Simulation summary

Within DD-RSH-CAM, Sb replacing Ta (Sb_{Ta}) in ferroelectric TaLiO3 is found to have a zero-phonon line (ZPL) for electron capture at q = +1 of 4.99 eV, a dFC (electron capture, initial charge state +1) of 1.66 eV, an avg. phonon energy (e⁻ capture at q = +1) of 57 meV, a lower bound on the Huang–Rhys factor S for electron capture in charge state +1 of 29.2, a classical energy barrier to non-radiative electron capture by the defect in charge state +1 of 1.68 eV and a peak photon energy emitted if electron capture by the +1 charge state is radiative of 3.34 eV. Within HSE, Br replacing C (Br_{C}) in 3C-SiC is found to have a ZPL for capture of a valence-band hole (initial charge state +2) of 1.39 eV, a lattice relaxation energy for hole capture by the +2 charge state of 0.12 eV, a free-to-bound emission peak (radiative hole capture, initial q = +2) of 1.26 eV and an emission FWHM at 300 K for hole capture in charge state +2 of 0.19 eV. Within r2SCAN with HSE06 band edges, the Cr interstitial (Cr_{i}) in monoclinic ZrO2 (remark: a lower state may be missing; an unsure finite-size correction) is found to have a zero-phonon line (ZPL) for electron capture at q = +3 of 2.83 eV, a dFC (electron capture, initial charge state +3) of 1.35 eV, an avg. phonon energy (e⁻ capture at q = +3) of 50 meV, a lower bound on the Huang–Rhys factor S for electron capture in charge state +3 of 27.3, a classical energy barrier to non-radiative electron capture by the defect in charge state +3 of 0.40 eV and a FWHM at 300 K of the luminescence from electron capture by a centre of charge +3 of 0.71 eV. Within DD-RSH-CAM, Ru replacing Ta (Ru_{Ta}) in anosovite-type Ta3N5 (occupying 8f with 6 N neighbours at an average 2.09 Å) is found to have a ZPL for capture of a valence-band hole (initial charge state -1) of 1.28 eV, a lattice relaxation energy for hole capture by the -1 charge state of 0.45 eV, an avg. phonon energy (h⁺ capture at q = -1) of 72 meV, a lower limit on the Huang–Rhys factor for hole capture by a center of charge -1 of 6.2, a classical barrier for nonradiative hole capture in charge state -1 of 0.39 eV and a free-to-bound emission peak (radiative hole capture, initial q = -1) of 0.83 eV.